Simulation summary

Calculations on the Zn_Mg^{0} defect in ordered Mg0.25Zn0.75O [Pm-3m] (vs. pure elements, 32 atoms/cell) with revTPSS (remark: doubtful: it includes the strain energy of another functional's geometry) yield an energy of formation of 2.96 eV. With PBEsol, we obtain for the V_S^{0} defect (next to 6 W) in ZrWCS [P-6m2] (vs. pure elements, 32 atoms/cell) an energy of formation of 1.32 eV. Calculations on the V_Cd^{0} defect (site 4 of 6) in Cd6SSe5 [Cm] (vs. pure elements, 24 atoms/cell) with MACE-MPA-0 (machine-learned potential) yield an energy of formation of 2.48 eV. With SevenNet-l3i5 (machine-learned potential), we obtain for the V_N^{0} defect (site 3 of 4) in HfTi2N3 [P2/m] (vs. pure elements, 24 atoms/cell) an energy of formation of 3.10 eV. Calculations on the H_i^{0} defect in ZrSi2-type HfGe2 (30-atom simulation cell, Ge-rich chemical potentials) with r2SCAN (remark: doubtful: it includes the strain energy of another functional's geometry) yield an energy of formation of 1.26 eV. Calculations on the V_Ga^{0} defect (site 6 of 6) in Ga6P2AsSb3 [P3m1] (vs. pure elements, 36 atoms/cell) with PET-OMat-S (machine-learned potential) yield an energy of formation of 2.08 eV. With PBEsol+D3, we obtain for the V_Cd^{0} defect (site 4 of 4) in Cd4Zn2S3Se3 [P3m1] (vs. pure elements, 36 atoms/cell) (remark: doubtful: it includes the strain energy of another functional's geometry) an energy of formation of 4.36 eV. With r2SCAN+rVV10, we obtain for the In_Sc^{0} defect (site 2 of 2) in ordered Sc0.8In0.2N [R-3m] (vs. pure elements, 30 atoms/cell) (remark: doubtful: it includes the strain energy of another functional's geometry) an energy of formation of 4.60 eV.